Computed values

ScAl7N8 (Cm, monoclinic), B-on-Sc substitution, an ordered alloy
functional: DD-RSH-CAM
remark: this charge state isn't settled
distance between B and its nearest neighbor N in the +2 charge state: 1.51 angstrom
magnitude of the B displacement from its lattice site for defect charge +2: 0.54 angstrom
distance between B and its nearest neighbor N in the 0 charge state: 1.66 angstrom
magnitude of the B displacement from its lattice site for defect charge 0: 0.06 angstrom

HF-induced splitting of SiF3-OSi(OSiH3)3 (SiO2 model cluster) at its Si–O bond with H3O⁺ as co-reactant under aqueous conditions, 3 further explicit waters, etchant at 1 mol/L, its parts already together, associative path
functional: PBE0-D3(BJ)/SMD//B3LYP-D4
remark: this method missed its lab check
Gibbs free energy barrier at 25 °C (largest rise from the reactants or any preceding minimum): 59.6 kJ/mol
decadic logarithm of the Eyring–Polanyi rate per bond in s⁻¹ at 25 °C with the pre-formed etchant complex at 1 mol dm⁻³: 2.3

cristobalite-like germanium diselenide (I-42d, tetragonal), P interstitial
functional: r2SCAN+rVV10 with HSE06 band edges
remark: a lower state may be missing; a further charge may be stable
maximum stable charge state: 1 e
lowest stable net charge: -1 e

gaseous FeCpMe(CO)⁻, doublet, anion of: carbonyl(cyclopentadienyl)(methyl)iron
functional: ωB97X-D3(BJ)
Hirshfeld spin population ρs(CH₃): 0.00
Hirshfeld ρs(CO ligand): -0.15